First-principles data

Pnma NiSi(010) ∥ TaN(0001) (WC-type, Ta-terminated) coincidence interface with Al on an Si site, one solute atom per 1.42 nm², matched at 5:19 surface cells, rotated by 7.4°, TaN strained by 3.5% and -3% / DFT-r2SCAN (remark: not checked against measurements; an idealized interface, with no sites tried inside the TaN; the host has moments that may be an artifact; the conductor would break within itself first) / surface segregation energy from a substitutional site in bulk NiSi to the TaN fracture surface (negative if favorable): 0.19 eV